DFT results

Formula  Symmetry  System  Functional  Result
Pr3WO9B  P63  neutral W vacancy, W-rich  r2SCAN  unrelaxed E_form 18.83 eV
monticellite (calcium magnesium orthosilicate)  -  neutral Ca vacancy, Ca-rich  r2SCAN  unrelaxed E_form 12.06 eV
Zn2Pt2La3Ge4  Immm  neutral Ge vacancy, site 4j at 0.5 0 0.19, Ge-rich  r2SCAN  unrelaxed E_form 2.50 eV
Sr6YRhB6O18  R-3  neutral Y vacancy, Y-rich  r2SCAN  unrelaxed E_form 15.11 eV
Ni5Mn3  Cmmm  neutral Ni vacancy, site 4e at 0.25 0.25 0, Ni-rich  r2SCAN  unrelaxed E_form 1.91 eV
GaScO3  C2/c  neutral Ga vacancy, Ga-rich  r2SCAN  unrelaxed E_form 10.78 eV
delafossite CuGaO2  R-3m  neutral Ga vacancy, Ga-rich  r2SCAN  unrelaxed E_form 7.74 eV
silver ditungstate  P-1  neutral W vacancy, site 2i at 0.23 0.25 0.72, W-rich  r2SCAN  unrelaxed E_form 17.31 eV
Sr3Si2B6O16  P-1  neutral Si vacancy, Si-rich  r2SCAN  unrelaxed E_form 15.25 eV
Ba2Si3O8  P21  neutral Si vacancy, site 2a at 0.15 0.93 0.89, Si-rich  r2SCAN  unrelaxed E_form 15.57 eV; change in total magnetic moment 2 μ_B
Pd5AgP  P4/mmm  neutral Ag vacancy, Ag-rich  r2SCAN  unrelaxed E_form 1.62 eV
zinc-blende silicon carbide  -  neutral Si vacancy, Si-rich  r2SCAN  unrelaxed E_form 8.35 eV; change in total magnetic moment 0.0 μ_B
Heusler SnMnRh2  Fm-3m  neutral Sn vacancy, Sn-rich  r2SCAN  unrelaxed E_form 3.17 eV
reidite (ZrSiO4)  I41/a  neutral Si vacancy, Si-rich  r2SCAN  unrelaxed E_form 14.96 eV
BeAg2SiTe4  I-4  neutral Si vacancy, Si-rich  r2SCAN+rVV10  unrelaxed E_form 2.91 eV
Sc2Cu2O5  Pna21  neutral Sc vacancy, site 4a at 0.21 0.28 0.39, Sc-rich  r2SCAN  unrelaxed E_form 13.33 eV